First-principles data

r2SCAN+rVV10 run on initially bare α-MoO3(010), after adsorbing 7.0 HF per nm², 1.29 nm² cell (remark: a rebuilt layer, which a real surface needn't reach; from a provisional projection; the slab may be too thin) finished: mean F-Mo ICOHP for added fluorine bonded to 1 Mo = -5.79 eV, ⟨ICOBI⟩(F–Mo), added F, CN_Mo = 1 = 0.73
r2SCAN+rVV10 run on initially bare Mo(100), after adsorbing 5.1 F per nm², 0.79 nm² cell (remark: from a provisional projection; r2SCAN+rVV10's magnetism here may be an artefact) finished: mean F-Mo ICOHP for added fluorine bonded to 2 Mo = -2.70 eV, ⟨ICOBI⟩(F–Mo), added F, CN_Mo = 2 = 0.30
r2SCAN+rVV10 run on monolayer MoS2, after replacing 1.4 S per nm² by F, 1.40 nm² cell (remark: from a provisional projection) finished: mean F-Mo ICOHP for added fluorine bonded to 3 Mo = -1.83 eV, ⟨ICOBI⟩(F–Mo), added F, CN_Mo = 3 = 0.22